First-principles data

We ran r²SCAN on r²SCAN+rVV10 geometries on a surface Hf atom (bonded to 4 O and 2 F, and to Br of the adsorbate; 1.1 Å below the adsorbate-free surface's top heavy atom) beside intact adsorbed HBr on (001) facet of monoclinic-phase HfO2, fluorinated to 7.6 bridging F per nm² (adsorbed at a surface density of 0.95 × 10¹⁴ per cm²) (remark: one of several forms of this termination; the surface is metastable, as it has a lower form; at best metastable, as a reacted form is lower) and found that its ground-state QTAIM charge of Hf is 2.64 e and its Q_Bader of Hf (final state, incl. core-hole charge) is 2.79 e.